DFT results

| crystal | case | functional | remark | result |
|---|---|---|---|---|
| Al at the Σ19 (116)[1-10] symmetric tilt grain boundary in bcc Mo | one solute atom per 0.61 nm² | DFT (r2SCAN) | not checked against measurements | surface binding energy of the solute relative to a substitutional site in bulk Mo, negative for binding, for the site inherited from the cleaved boundary -1.18 eV |
| P at the coincidence interface of Mo(110) with N-terminated TiN(111) | one solute atom per 0.98 nm², matched at 14:13 surface cells, rotated by 0.8°, TiN strained by 0.2% and -2.7% | DFT (r2SCAN) | not checked against measurements; an idealized interface, with no sites tried inside the TiN; the fracture surfaces are metastable | ΔE_seg^s, bulk Mo substitutional site → TiN fracture surface (negative if segregation is favored) -2.21 eV |